Calculated properties

| crystal | system | functional | remark | ΔG of the reactant complex vs. separated reactants (25 °C) [kJ mol⁻¹] | free energy of the Si–O bond-forming transition state TS1 relative to the isolated reactants at 25 °C [kJ mol⁻¹] | free-energy difference at 25 °C (first intermediate, an adduct, minus separated reactants) [kJ mol⁻¹] | ΔG of the second intermediate vs. separated reactants (bond broken, new group bound to the center, 25 °C) [kJ mol⁻¹] | G(TS3, H transfer) − G(isolated reactants) at 25 °C [kJ mol⁻¹] | ΔG of the product complex vs. separated reactants (25 °C) [kJ mol⁻¹] |
|---|---|---|---|---|---|---|---|---|---|
| OH⁻-mediated Si–Ge bond scission in the SiGe model cluster Si(GeH3)(OH)2-GeH3 in water | 3 further explicit waters, etchant at 1 mol/L, associative path | PBE0-D3(BJ)/SMD//B3LYP-D4 | this method missed its lab check | -14.8 | 41.6 | 7.3 | -38.7 | -24.2 | -93.8 |